First-principles data

orthorhombic Li-Rh-Al compound LiRhAl₂ (#63) by r²SCAN → bulk modulus 119 GPa
orthorhombic iridium platinum silicide (IrPt₃Si₂) (#31) by r²SCAN → bulk modulus 245 GPa
tetragonal cesium lead chloride (Cs₃PbCl₇) (#127) by r2SCAN+rVV10 → cell volume per atom 34 Å3/atom
trigonal (N₂O)(PF₅)₇ (#156) by r2SCAN+rVV10 → energy gain upon hole self-trapping 0.49 eV, self-trapped hole level depth 1.21 eV